Calculated properties

compound & system & theory & remark & result \\
\hline
clean Mo(110) & C atom (bonded to H and 2 C; one of 2 alike) of intact adsorbed MgCp2, adsorbed at a surface density of 0.89 × 10¹⁴ per cm² & r2SCAN ΔSCF on r2SCAN+rVV10 geometries & its lab check passed, but had no case like this; partly dissociated, with a bond stretched by over 18% & C 1s binding energy (referenced to the Fermi level, calibrated to one measured line) 284.32 eV \\
Si(100)-(2×1), with one H on each dimer atom & C atom (in C13H17HfO; bonded to 3 H and C; 3.8 Å above the adsorbate-free surface's top heavy atom) of the adsorbed product of the step Si-H* + Hf(MeCp)2Me(OMe) → Si-Hf(MeCp)2(OMe)* + CH4, coverage 0.85 per nm² & PBEsol ΔSCF on r2SCAN+rVV10 geometries & its lab check passed, but had no case like this; the product may have lower forms & C 1s XPS binding energy referred to the vacuum level of the surface before adsorption and calibrated to a single measured peak 290.09 eV \\
Ru(0001) slab with an ordered (2×2) overlayer of O adatoms in threefold hcp positions (¼ monolayer) & C atom (bonded to O and W, and to 3 Ru of the surface; one of 3 alike) of intact adsorbed W(CO)6, adsorbed at a surface density of 0.99 × 10¹⁴ per cm² & RPBE ΔSCF on r2SCAN+rVV10 geometries & its lab check passed, but had no case like this; at best metastable, as a reacted form is lower & C 1s binding energy (referenced to the Fermi level, calibrated to one measured line) 285.35 eV \\
clean ($\bar{1}$11)-oriented monoclinic ZrO$_2$ surface & C atom (bonded to O and Mo; one of 5 alike) of intact adsorbed Mo(CO)6, adsorbed at a surface density of 0.75 × 10¹⁴ per cm² & HSE06 ΔSCF on r2SCAN+rVV10 geometries & its lab check passed, but had no case like this & C 1s XPS binding energy referred to the vacuum level of the surface before adsorption and calibrated to a single measured peak 292.43 eV \\
NH$_2$/NH-terminated β-Si$_3$N$_4$(0001) with 6.0 NH$_2$ nm⁻² and 6.0 NH nm⁻² & C atom (in C8H10O2Ru; bonded to 3 H and C; one of 2 alike) of the adsorbed product of the step Ru(dmbd)(CO)3 → Ru(dmbd)(CO)2* + CO (dmbd = 2,3-dimethylbutadiene), adsorbed at a surface density of 0.67 × 10¹⁴ per cm² & HSE06 ΔSCF on r2SCAN+rVV10 geometries & its lab check passed, but had no case like this; the product may have lower forms & C 1s XPS binding energy referred to the vacuum level of the surface before adsorption and calibrated to a single measured peak 289.26 eV \\
hydroxylated m-HfO$_2$($\bar{1}$11) with terminal and bridging OH coverages of 2.3 and 2.3 nm⁻² & C atom (in C7H9Ru; bonded to 2 H and 2 C) of the adsorbed product of the step O-H* + Ru(EtCp)(dmpd) → O-Ru(EtCp)* + Hdmpd (dmpd = 2,4-dimethylpentadienyl), adsorbed at a surface density of 0.76 × 10¹⁴ per cm² & PBEsol ΔSCF on r2SCAN+rVV10 geometries & its lab check passed, but had no case like this; the product may have lower forms & C 1s XPS binding energy referred to the vacuum level of the surface before adsorption and calibrated to a single measured peak 290.27 eV \\
OH-terminated amorphous SiO$_2$ (4.1 OH nm⁻²) & C atom (in a molecule with no bond to the surface; bonded to 3 H and C; one of 3 alike) of intact adsorbed tBuCOOH, adsorbed at a surface density of 0.69 × 10¹⁴ per cm² & r2SCAN ΔSCF on r2SCAN+rVV10 geometries & its lab check passed, but had no case like this; one small patch, and a learned potential made the glass; the surface is metastable, as it has a lower form & C 1s XPS binding energy referred to the vacuum level of the surface before adsorption and calibrated to a single measured peak 290.11 eV \\
clean RuAl(110) slab & C atom (bonded to 3 H and C; one of 2 alike) of intact adsorbed ZnEt2, adsorbed at a surface density of 1.00 × 10¹⁴ per cm² & RPBE ΔSCF on r2SCAN+rVV10 geometries & its lab check passed, but had no case like this; at best metastable, as a reacted form is lower & C 1s binding energy (referenced to the Fermi level, calibrated to one measured line) 284.42 eV \\
Ir(111), with a quarter layer of O in fcc hollows (2×2) & C atom (in C6H15O3Si; bonded to 2 H, O and C; C-O 1.45 Å, C-C 1.51 Å) of reacted Si(OEt)4 (split into C6H15O3Si (on Ir and O) and C2H5O (on Ir)), coverage 0.98 per nm² & r2SCAN ΔSCF on r2SCAN+rVV10 geometries & its lab check passed, but had no case like this; other products may be lower & C 1s binding energy (referenced to the Fermi level, calibrated to one measured line) 285.79 eV \\
bare Cu(111) & C atom (bonded to H and 2 C; one of 3 alike) of intact adsorbed benzaldehyde, coverage 1.14 per nm² & r2SCAN ΔSCF on r2SCAN+rVV10 geometries & its lab check passed, but had no case like this & C 1s binding energy (referenced to the Fermi level, calibrated to one measured line) 284.30 eV \\
OH-terminated amorphous InGaZnO$_4$ (6.9 OH nm⁻²) & C atom (bonded to H and 2 O) of intact adsorbed HCOOH, adsorbed at a surface density of 0.86 × 10¹⁴ per cm² & r2SCAN ΔSCF on r2SCAN+rVV10 geometries & its lab check passed, but had no case like this; one small patch, and a learned potential made the glass; the surface is metastable, as it has a lower form; less sure, as electrons probably drifted into a level that the hole pulls down & C 1s XPS binding energy referred to the vacuum level of the surface before adsorption and calibrated to a single measured peak 294.05 eV \\
clean TiN(100) slab & C atom (in C5H2F5O2; bonded to 2 C and O; one of 2 alike) of reacted hexafluoroacetylacetone (enol) (split into C5H2F5O2 (on Ti) and F (on Ti)), adsorbed at a surface density of 0.86 × 10¹⁴ per cm² & RPBE ΔSCF on r2SCAN+rVV10 geometries & its lab check passed, but had no case like this; other products may be lower & C 1s binding energy (referenced to the Fermi level, calibrated to one measured line) 286.87 eV \\
gaseous thiophene & C atom (bonded to H, C and S; one of 2 alike), free molecule & PBEsol ΔSCF on r2SCAN+rVV10 geometries & - & C 1s XPS binding energy on the vacuum scale with single-line experimental calibration 290.82 eV; C 1s CLS relative to C coordinated to 4 H in an isolated CH$_4$ molecule -0.02 eV \\
gaseous ethylbenzene (PhEt) & C atom (bonded to 3 H and C), free molecule & HSE06 ΔSCF on r2SCAN+rVV10 geometries & - & C 1s XPS binding energy on the vacuum scale with single-line experimental calibration 290.46 eV; C 1s CLS relative to C coordinated to 4 H in an isolated CH$_4$ molecule -0.38 eV \\
clean (010) face of orthorhombic NiSi (Pnma, shortest axis b) & C atom (bonded to H and 2 O, and to Si of the surface) of intact adsorbed HCOOH, adsorbed at a surface density of 0.89 × 10¹⁴ per cm² & r2SCAN ΔSCF on r2SCAN+rVV10 geometries & its lab check passed, but had no case like this; the thin slab distorts; the surface is metastable, as it has a lower form & C 1s binding energy (referenced to the Fermi level, calibrated to one measured line) 286.76 eV \\